First-principles data

hydroxylated (101) face of α-cristobalite SiO2 with 4.9 OH nm⁻² present as single silanols, band of the bend of OH bonded to Si (mixed with the Si-O stretch of OH bonded to Si; motion of the slab's own bonds; one mode per cell) at the reacting site before the step O-H* + Si(nPr)Cl3 → O-Si(nPr)Cl2* + HCl, lateral cell size 1.6 nm²; GGA-PBEsol (remark: such values missed their lab check in r2SCAN+rVV10); harmonic wavenumber: 991 cm-1